DFT results

crystal	symmetry	case	functional	remark	result
tetragonal InSrBa2	I-4	-	MS-B86bl	-	density of states within about 0.4 eV of the Fermi level 1.263 states/eV per atom
Mg3Y3AuCu2	P31m	neutral Cu vacancy, 27-atom cell	r2SCAN+D3(BJ)	-	density of states within about 0.4 eV of the Fermi level 0.768 states/eV per atom
CaNi2O5	Pmmn	Cu substituting for Ni, 1 in 8	r2SCAN+rVV10	-	density of states within about 0.4 eV of the Fermi level 0.261 states/eV per atom; spin polarisation near the Fermi level 27.71 %; net spin moment of the cell 7.14 μB; largest spin moment on one atom 0.846 μB
tetragonal ZnScLa2	P4mm	neutral V_Zn, 32-atom cell	HSE06	-	density of states within about 0.4 eV of the Fermi level 1.002 states/eV per atom
A15 Nb3Ge	-	Ti_Ge, 1 in 8	MS-PBEl	-	density of states within about 0.4 eV of the Fermi level 0.986 states/eV per atom
monoclinic Ni3Ir8	C2/m	-	MS0	-	density of states within about 0.4 eV of the Fermi level 1.129 states/eV per atom
Co3Ni5	Pmm2	-	PBEsol	-	density of states within about 0.4 eV of the Fermi level 1.214 states/eV per atom; spin polarisation near the Fermi level -65.53 %; largest spin moment on one atom 1.721 μB
rhombohedral Ti2CGe	R-3m	neutral C_i, 28-atom cell	LDA	-	density of states within about 0.4 eV of the Fermi level 0.527 states/eV per atom
tetragonal CuPt4Nb5	P4/mmm	neutral V_Nb (site 3 of 3), 40-atom cell	r2SCAN	doubtful	density of states within about 0.4 eV of the Fermi level 0.709 states/eV per atom
trigonal Ni4CoFe	P3m1	Ru_Fe, 25% Ru	PBEsol	-	density of states within about 0.4 eV of the Fermi level 1.426 states/eV per atom; spin polarisation near the Fermi level -44.66 %; net spin moment of the cell 22.5 μB; largest spin moment on one atom 2.159 μB
trigonal Cr2Ti4C3N3	P3m1	-	N12	-	density of states within about 0.4 eV of the Fermi level 0.427 states/eV per atom; spin polarisation near the Fermi level 21.74 %; largest spin moment on one atom 2.153 μB
L10 PtNi	-	Nb_Ni, 1 in 16	HSE06	doubtful: the run may have ended in a false, metastable or unconverged electronic or spin state	density of states within about 0.4 eV of the Fermi level 0.344 states/eV per atom; spin polarisation near the Fermi level -34.04 %; net spin moment of the cell 21.8 μB; largest spin moment on one atom 1.288 μB
trigonal Zn3AuRh2Y3	P31m	-	LDA	-	density of states within about 0.4 eV of the Fermi level 0.580 states/eV per atom
Hf2Zr2Al3	Cmmm	neutral Al vacancy, 28-atom cell	r2SCAN+SOC	-	density of states within about 0.4 eV of the Fermi level 0.593 states/eV per atom
Sc3FeGa3Sn2	P-62m	neutral Fe-on-Sn antisite, 27-atom cell	r2SCAN	-	density of states within about 0.4 eV of the Fermi level 0.501 states/eV per atom; spin polarisation near the Fermi level -29.65 %; net spin moment of the cell 5.034 μB; largest spin moment on one atom 2.354 μB
cubic Mn4TiHf	F-43m	Zr_Ti, 1 in 4	PBEsol	-	density of states within about 0.4 eV of the Fermi level 1.224 states/eV per atom; spin polarisation near the Fermi level 22.19 %; net spin moment of the cell 9.887 μB; largest spin moment on one atom 0.710 μB
trigonal Y3SeS2	P-3m1	-	r2SCAN+SOC	-	density of states within about 0.4 eV of the Fermi level 0.467 states/eV per atom
orthorhombic Zn3AuHf4	Pmm2	Ti_Hf (next to 2 Au, 6 Hf and 5 Zn), 1 in 16	PBEsol	-	density of states within about 0.4 eV of the Fermi level 0.887 states/eV per atom
monoclinic NbZr3Si4C8	Pm	neutral V_Si (site 4 of 4), 32-atom cell	r2SCAN+SOC	doubtful: the average over energy may be far from the value at the Fermi level itself, and can even change the other way	density of states within about 0.4 eV of the Fermi level 0.178 states/eV per atom
tetragonal NbTi4CN4	I4/mmm	neutral V_N (next to 6 Ti), 50-atom cell	r2SCAN	-	density of states within about 0.4 eV of the Fermi level 0.407 states/eV per atom
trigonal InAgSr	P31m	Au_Ag (next to 3 In and 6 Sr), 1 in 9	PBEsol	-	density of states within about 0.4 eV of the Fermi level 0.583 states/eV per atom
tetragonal Ag4La3Ba	P4/mmm	In_Ag, 1 in 16	BEEF-vdW	-	density of states within about 0.4 eV of the Fermi level 1.073 states/eV per atom
cubic IrMgLi2	P-43m	-	r2SCAN	-	density of states within about 0.4 eV of the Fermi level 0.313 states/eV per atom
monoclinic Cu7Pt5	C2/m	neutral V_Pt (site 2 of 3), 36-atom cell	HISS	-	density of states within about 0.4 eV of the Fermi level 0.308 states/eV per atom